Simulation summary

Formula	Symmetry	Theory	ΔHf [eV/atom]
AsPdPtSb	P3m1	GGA-PBEsol	-0.35
Na2TiMoO6	P4/mmm	r²SCAN	-2.50